First-principles data

When an O atom (neighbours Ga at 1.84 Å (which has 4 O), Zn at 2.02 Å (4 O), In at 2.03 Å (4 O); 3.01 Å from the defect) at an O vacancy (charge 0; the missing O was bonded to 1 In and 2 Zn; nearest metals Zn at 1.7 Å, Zn at 1.7 Å, In at 2.5 Å, Ga at 3.6 Å and Zn at 3.6 Å) in amorphous InGaZnO4 quenched at 270 K/ps is calculated with LAK on r2SCAN geometries (remark: such values missed their lab check; a learned potential made the glass), the ¹⁷O quadrupolar coupling constant C_Q is 5.49 MHz and the asymmetry η_Q of the quadrupole coupling tensor is 0.12.